DFT results

r²SCAN+rVV10 gives a Hf atom (in C4H13HfN2; bonded to H and 2 N, and to 2 O of the surface) of the adsorbed product of the step O-Hf(NMe2)3* → O-HfH(NMe2)2* + MeN=CH2 (earlier: Hf(NMe2)4 binds at O-H and loses NMe2 as HNMe2) on hydroxylated monoclinic HfO2(-111) surface (2.3 terminal OH/nm², 2.3 bridging OH/nm²) (coverage 0.76 per nm²) (remark: the product may have lower forms) a d_Hf-H of 1.95 Å, a smallest bond length d(Hf–N) of 2.05 Å, a d_max(Hf–N) of 2.16 Å, a shortest Hf(adsorbate)–O(surface) bond length of 1.90 Å, a Hf-O bond length to surface (max) of 2.14 Å and a vertical distance above the highest heavy atom of the adsorbate-free surface of 0.7 Å.